First-principles data

BaGaSbF in P4/nmm, (100) surface, 7.2 Å film
functional: r²SCAN
average distance from each atom to its closest neighbor: 2.653 Å
separation of the film's two opposite outermost atomic planes: 5.176 Å
minimum distance between any two atoms: 2.560 Å

AuFe2Pd3(110) slab in P4/mmm, no. 123, 7.7 Å thick film
functional: r²SCAN
average distance from each atom to its closest neighbor: 2.603 Å
separation of the film's two opposite outermost atomic planes: 6.180 Å
minimum distance between any two atoms: 2.499 Å

Fe5NiPd3Pt(110) slab in P4mm, no. 99, 7.5 Å thick film
functional: r²SCAN
average distance from each atom to its closest neighbor: 2.545 Å
separation of the film's two opposite outermost atomic planes: 5.820 Å
minimum distance between any two atoms: 2.386 Å

YPd2Si in Pnma, (100) surface, 3.6 Å film
functional: r²SCAN
average distance from each atom to its closest neighbor: 2.492 Å
separation of the film's two opposite outermost atomic planes: 2.100 Å
minimum distance between any two atoms: 2.369 Å